Calculated properties

La$_2$PtS [R-3m, rhombohedral]
functional: r2SCAN+rVV10
S NQCC (absolute value): 0.857 MHz
highest nuclear quadrupole resonance frequency of sulfur: 0.428 MHz